DFT results

Formula, Symmetry, Method, Result
Pd4InSb, Pnma, r²SCAN, shortest Pd–In distance 2.64 Å; shortest Pd–Sb distance 2.64 Å
SnHgPo, P4/nmm, r2SCAN+rVV10, real permittivity ε′ at 633 nm -6.1; imaginary permittivity ε″ at 633 nm 32
Rb(H2SO4)(HSO4), P21/c, r²SCAN, convex hull distance ΔE_hull 0.0 meV/atom; cohesive energy of the solid 4.04 eV per atom; density ρ 2.58 g cm⁻³
MoTe2Se2Br, P-1, r2SCAN+rVV10, magnitude of CQ(Br) 151 MHz; highest Br NQR frequency 84.6 MHz
VAg3O4, Pmn2_1, r²SCAN, valence-band separation Ev1 − Ev2 0.00 eV
Na2CoCl6, P21/c, r2SCAN+U, magnetic moment per atom 0.1 μB/atom
TiHfSi2, Pmc2_1, r²SCAN, V/N 16 Å3/atom
La4P3F, Cmmm, r2SCAN+rVV10, width of the hyperbolic region 0.00 eV; avg. Im ε_inter for λ from 800 to 2500 nm 8.2
Ba2PtZn6, P-3m1, r²SCAN, barium 5d density of states at the Fermi energy per eV per barium atom 1.11; platinum 5d density of states at the Fermi energy per eV per platinum atom 0.19; zinc 3d density of states at the Fermi energy per eV per zinc atom 0.007
BaMg2Ag, Cmcm, r²SCAN, G 15.6 GPa; Young's modulus E 39.3 GPa; Poisson's ratio 0.26; density ρ 4.14 g cm⁻³; bulk modulus (K) 25.6 GPa; universal anisotropy index A^U 0.85
Ca2Pt3Sn5, Pnma, r²SCAN, calcium 3d density of states at the Fermi energy per eV per calcium atom 0.20; platinum 5d density of states at the Fermi energy per eV per platinum atom 0.15; tin 5s density of states at the Fermi energy per eV per tin atom 0.050; tin 5p density of states at the Fermi energy per eV per tin atom 0.26
CeBaRb2S4, Imma, r2SCAN+rVV10, E_form -1.9 eV per atom